First-principles data

ordered Bi2Si0.5Ge0.5O5 in #8 was studied in SCAN (remark: doubtful: it includes the strain energy of another functional's geometry), where its E_f equals -1.7 eV atom⁻¹.
the (001) Rh2Ni3 surface in #71 (6.4 Å film) was studied in SOGGA, where its electron work function equals 4.7 eV.
the (11-20) Pb2SnSeTe2 surface in #156 (8.9 Å film) was studied in MS0 (remark: doubtful: it includes the strain energy of another functional's geometry), where its specific surface energy equals 0.3 J/m2.
Within HSE06, the point defect V_{Sr}^0 in Sr2CaPt4Ga3 in #115 (30-atom cell) is found to have a density of states within about 0.4 eV of the Fermi energy of 0.387 states/eV per atom.
Within r2SCAN, the point defect V_{Mg}^0 (next to 2 Hf and 10 Mg) in CaMg14Hf in #187 (32-atom cell, from the pure elements) is found to have a defect formation enthalpy ΔHf of 1.5 eV.
Within PET-OMAD-S (machine-learned potential), ordered In0.4Al0.6P0.4As0.6 in #5 is found to have a lowest optical-branch frequency at the BZ center (negative for an imaginary mode) of 68.65 cm-1.
Bi substituting for Sn in MgSnP2O8 in C2/m (1 in 4) was studied in PBEsol, where its M_tot per cell equals 0.999 μB and its largest single-site spin moment (m_max) equals 0.129 μB.
Within PBEsol, the (100) surface of MgCdZn4O6 in C2/m (13.0 Å film) is found to have a specific surface energy of 0.9 J/m2.
the (110) In2Ge surface in #225 (9.5 Å film) was studied in WC (remark: doubtful: it includes the strain energy of another functional's geometry), where its specific surface energy equals 0.5 J/m2.
Within PBEsol, the (10-11) PdNi2Si4 surface in #166 (12.6 Å film) is found to have an electron work function of 4.8 eV.
A freestanding sheet of TaTi2Sn2Se10 in #12 (2 layers) was studied in rVV10 (remark: doubtful: the cells may differ in a second way, such as a distortion that only some of them made, so their differences needn't come from the stated change), where its density of states within about 0.2 eV of the Fermi energy equals 0.306 states/eV per atom.
Within HSEsol, the point defect Pt_{Rh} in La5Rh2In in #69 (1 in 8) is found to have a density of states within about 0.4 eV of the Fermi energy of 0.837 states/eV per atom.
Within r²SCAN+rVV10, the (11-20) surface of PbAl2ZrO6 in P-3m1 (5.2 Å film) is found to have an ionization potential of 4.7 eV.
the (101) Sr5AgZn4 surface in #123 (14.9 Å film) was studied in PBEsol, where its electron work function equals 3.1 eV.
the (100) Pd8As2P surface in #12 (13.5 Å film) was studied in optB88-vdW, where its electron work function equals 4.7 eV.
Within r²SCAN+SOC, the point defect Lu_{Mo} in WC-type MoC (1 in 18) is found to have an energy of substitution of 2.3 eV.
A neutral Sc vacancy (next to 1 Ni, 6 Sc and 7 Zn) in Sc6NiZn5 in Cmmm (36-atom cell) was studied in r2SCAN, where its mean outward relaxation of the nearest neighbours around the defect equals -0.073 Å and its maximum host-atom displacement Δr_max equals 0.331 Å.
the (110) ZrInSn2 surface in #123 (8.2 Å film) was studied in mBEEF, where its electron work function equals 4.1 eV.
BaTa2Se5S in #8 was studied in HSE06 (remark: doubtful: the cell and its end members may not have kept one structure), where its E_mix (ref. BaTa2S6 and BaTa2Se6, both C2/m) equals 8.998 meV/atom.
The point defect V_{La}^0 in MgLaNi2Si2 in #164 (24-atom cell, from the pure elements) was studied in r2SCAN, where its defect formation enthalpy ΔHf equals 4.4 eV.
A neutral O vacancy in Ti9In3O2 in P-3m1 (28-atom cell) was studied in r2SCAN, where its density of states within about 0.4 eV of the Fermi energy equals 1.016 states/eV per atom.
Within HSE06, the point defect Si_{Ge}^0 in ordered Ge0.125Si0.875 in #31 (32-atom cell, Si-rich) (remark: doubtful: it includes the strain energy of another functional's geometry) is found to have a defect formation enthalpy ΔHf of 0.0 eV.
The point defect Cs_{Rb}^0 (next to 4 As, 2 Cs, 4 Cu and 4 Rb) in ordered Cs0.5Rb1.5CuAs in #6 (32-atom cell, from the pure elements) was studied in PBEsol, where its defect formation enthalpy ΔHf equals -0.1 eV.
the (110) PdAg2GaF6 surface in #2 (9.7 Å film) was studied in r²SCAN+SOC (remark: doubtful: the cells may differ in a second way, such as a distortion that only some of them made, so their differences needn't come from the stated change), where its electron work function equals 6.0 eV.
Within DD-r²SCANH, the point defect N_{O} (site 4 of 6) in CdZn2O3 in #6 (4.17% N) is found to have a computed maximum bandgap in the neighbourhood of the Fermi energy of 1.901 eV, a computed energy gap between occupied and unoccupied states of 1.901 eV, a M_tot per cell of 1 μB and a largest single-site spin moment (m_max) of 0.652 μB.
the (110) CaY2Ru surface in #123 (7.2 Å film) was studied in PBEsol, where its electron work function equals 3.2 eV.
Within LDA, the (110) FePtCu2 surface in #99 (5.7 Å film) is found to have an electron work function of 5.2 eV.
the (11-20) TbTlSe2 surface in #166 (4.1 Å film) was studied in PET-OMat-S (machine-learned potential), where its specific surface energy equals 0.4 J/m2.
the (110) RuPt3 surface in #123 (3.9 Å film) was studied in HSE06, where its electron work function equals 5.7 eV.
the (10-10) LiTl2TiCl6 surface in #148 (4.0 Å film) was studied in LDA (remark: doubtful: it includes the strain energy of another functional's geometry), where its specific surface energy equals 0.3 J/m2.
Within MACE-MPA-0 (machine-learned potential), Co4CuAl5 in P4/mmm is found to have an E_f of -0.5 eV atom⁻¹.
Within r2SCAN, Sc4BiTeSe2 in #119 is found to have an average volume per atom of 24 A^3/atom.